First-principles data

[DFT-r2SCAN] trigonal NbWS3Se [No. 156]: D(E) averaged from about 0.2 eV below to about 0.2 eV above E_F = 0.431 states/eV per atom
[MACE-MPA-0 (machine-learned potential)] hexagonal Ni6GeSi2 [No. 189]: shear modulus (VRH average) = 75.81 GPa, Hill-averaged Young's modulus = 201.1 GPa, elastic stiffness constant C11 = 314.7 GPa, elastic stiffness constant C12 = 164.7 GPa, elastic stiffness constant C13 = 154.6 GPa, elastic stiffness constant C33 = 209.4 GPa